Simulation summary

We ran PBEsol on TaIrCo₄ (F-43m) ((001) biaxial strain, ε = +0.75%) and found that its density of states within about 0.2 eV of the Fermi level is 1.633 states/eV per atom, its spin polarisation near the Fermi level is -58.52 %, its largest spin moment on one atom is 1.284 μB, its magnetocrystalline anisotropy (positive for an easy axis) is 0.024 meV/atom, its magnetocrystalline anisotropy per volume (positive for an easy axis) is 0.321 MJ/m³ and its orbital moment of the most magnetic element is 0.054 μB. When PdNiGe₂ (P4mm) is calculated with LDA, the density of states within about 0.2 eV of the Fermi level is 0.298 states/eV per atom and the mean Fermi velocity is 6.260 10⁵ m/s. We ran PBEsol on Mo₄Co₃Cu₃ (P3m1) and found that its density of states within about 0.2 eV of the Fermi level is 1.042 states/eV per atom, its spin polarisation near the Fermi level is -15.08 % and its largest spin moment on one atom is 1.570 μB. We ran LDA on HfTaSnS₆ (P3m1) (lattice fixed to that of HfTaSnSe₆) and found that its density of states within about 0.2 eV of the Fermi level is 0.303 states/eV per atom. We ran PBEsol on La₂ZrSn₂ (Immm) and found that its density of states within about 0.2 eV of the Fermi level is 1.113 states/eV per atom, its shear modulus (Hill average) is 33.08 GPa, its Young's modulus (Hill average) is 85.05 GPa, its Poisson's ratio (Hill average) is 0.286, its longitudinal speed of sound in a polycrystal is 3.994 km/s and its transverse speed of sound in a polycrystal is 2.188 km/s. When HfSnS₂Te₂ (P-3m1) ((0001) biaxial strain, ε = +2%) is calculated with r²SCAN+D3(BJ), the density of states within about 0.2 eV of the Fermi level is 0.153 states/eV per atom and the mean in-plane stress, positive in tension is 2.144 GPa. We ran PBEsol on Ta₂Ir₃Co₃ (Pm) and found that its density of states within about 0.2 eV of the Fermi level is 0.668 states/eV per atom. When Zr3Mn2Cu (Cmmm) is calculated with PBEsol, the density of states within about 0.2 eV of the Fermi level is 0.998 states/eV per atom. We ran rSCAN on CoTi3Cu4 (P4mm) (+5.4% shear strain between [110] and [001]) and found that its density of states within about 0.2 eV of the Fermi level is 0.965 states/eV per atom. When RuIrNi₃Al₅ (P4mm) ((001) biaxial strain, ε = +2%) is calculated with SCAN, the density of states within about 0.2 eV of the Fermi level is 0.332 states/eV per atom. We ran PBEsol on Fe₅CoNi (R3m) ((10-10) biaxial strain, ε = +4.5%) (remark: doubtful: the cells may be in different spin or electronic states, so their differences needn't come from the stated change) and found that its density of states within about 0.2 eV of the Fermi level is 1.232 states/eV per atom, its spin polarisation near the Fermi level is -18.51 %, its largest spin moment on one atom is 2.294 μB, its energy relative to the unstrained cell is 21.96 meV/atom and its mean in-plane stress, positive in tension is 2.742 GPa. We ran rMS-RPBEl on W₅Ta (P4/mmm) and found that its density of states within about 0.2 eV of the Fermi level is 0.394 states/eV per atom.